Computed values

| Compound | Symmetry | System | Functional | Remark | Surface energy σ [J/m2] |
|---|---|---|---|---|---|
| ScIrCoIn | F-43m, cubic | (110)-oriented surface, 4.4-Å-thick slab | r²SCAN | - | 1.4 |
| Sc4AgZn2Al | R-3m | (10-10) surface, 6.8 Å film | LDA | doubtful: it includes the strain energy of another functional's geometry | 1.6 |
| ScRh2Si | I4/mmm | (100) surface, 6.2 Å film | PET-OMAD-S (machine-learned potential) | - | 1.6 |
| Ti2VSi3 | Amm2, orthorhombic | (010)-oriented surface, 5.6-Å-thick slab | PET-MAD-S 1.6 (machine-learned potential) | - | 2.3 |
| MoAl | Fd-3m, cubic | (001)-oriented surface, 6.2-Å-thick slab | r²SCAN | - | 2.4 |
| V2Rh3 | Immm, orthorhombic | (001)-oriented surface, 13.7-Å-thick slab | r²SCAN | - | 2.3 |
| Hf2VCN2 | P3m1 | (11-20) surface, 6.3 Å film | PBEsol | - | 3.0 |
| KBiSeTe | R3m | (11-20) surface, 10.9 Å film | r2SCAN+D4 | - | 0.5 |
| CaAuBiSe3 | P2_1/m, monoclinic | (001)-oriented surface, 9.5-Å-thick slab | PBEsol+D3 | doubtful: it includes the strain energy of another functional's geometry | 0.6 |
| Ca3IrAl3Si2 | P-62m, hexagonal | (10-10)-oriented surface, 11.8-Å-thick slab | PBEsol | - | 1.1 |
| LiTaCoGa | F-43m, cubic | (110)-oriented surface, 4.1-Å-thick slab | r²SCAN | - | 2.0 |
| Mg3BN3 | P4/mmm, tetragonal | (110)-oriented surface, 6.5-Å-thick slab | r²SCAN | - | 0.8 |
| ThPt2 | I4/mmm, tetragonal | (001)-oriented surface, 14.3-Å-thick slab | PBEsol | - | 1.2 |
| Mg3Zn2In | P4/mmm, tetragonal | (110)-oriented surface, 6.9-Å-thick slab | HISS | doubtful: it includes the strain energy of another functional's geometry | 0.7 |
| Mg2La3In4 | C2/m, monoclinic | (010)-oriented surface, 7.4-Å-thick slab | r²SCAN | - | 1.0 |
| V3WCr | C2/m | (001) surface, 11.7 Å film | HSE06 | doubtful: it includes the strain energy of another functional's geometry | 3.1 |
| CrAl | P4/nmm, tetragonal | (101)-oriented surface, 10.6-Å-thick slab | r²SCAN | - | 2.6 |
| MnFeGe | Pnma, orthorhombic | (100)-oriented surface, 12.8-Å-thick slab | PET-OMat-S (machine-learned potential) | - | 1.9 |
| Ti3Zn2O | P4_132, cubic | (001)-oriented surface, 6.7-Å-thick slab | PBEsol | - | 2.2 |
| RuIrPd | P3m1, trigonal | (11-20)-oriented surface, 5.4-Å-thick slab | LDA | doubtful: it includes the strain energy of another functional's geometry | 3.4 |
| RuIn3 | P4_2/mnm, tetragonal | (100)-oriented surface, 17.5-Å-thick slab | vdW-DF2 | doubtful: it includes the strain energy of another functional's geometry | 1.0 |
| HgBi2 | P-3m1, trigonal | (10-11)-oriented surface, 9.4-Å-thick slab | LDA | doubtful: it includes the strain energy of another functional's geometry | 0.5 |
| CsKC2 | Pnma, orthorhombic | (010)-oriented surface, 14.6-Å-thick slab | LDA | doubtful: it includes the strain energy of another functional's geometry | 0.4 |
| Sr4Mg3Ag | P4/mmm, tetragonal | (110)-oriented surface, 14.3-Å-thick slab | vdW-DF3-opt2 | doubtful: it includes the strain energy of another functional's geometry | 0.6 |
| SrPdTe | P-6m2, hexagonal | (11-20)-oriented surface, 6.9-Å-thick slab | r²SCAN | - | 0.7 |
| CrIr5 | P-62m, hexagonal | (10-10)-oriented surface, 8.1-Å-thick slab | r²SCAN | doubtful: it includes the strain energy of another functional's geometry | 3.2 |
| Sr3Pd2As3 | Cmcm, orthorhombic | (110)-oriented surface, 8.1-Å-thick slab | HSE06 | doubtful: it includes the strain energy of another functional's geometry | 0.9 |
| Y2ZrRh3 | P-3m1, trigonal | (10-10)-oriented surface, 16.3-Å-thick slab | MS-B86bl | doubtful: it includes the strain energy of another functional's geometry | 1.3 |
| Ag2ClBr | I-42d, tetragonal | (110)-oriented surface, 8.5-Å-thick slab | PBEsol | - | 0.1 |
| Mg2HgZnS4 | I-42m | (100) surface, 14.2 Å film | HSE06 | - | 0.9 |
| ScZrZn2 | P4/mmm, tetragonal | (110)-oriented surface, 9.2-Å-thick slab | r²SCAN | - | 1.5 |
| Hf5Pd3 | P4/mmm, tetragonal | (110)-oriented surface, 6.9-Å-thick slab | PBEsol | - | 1.9 |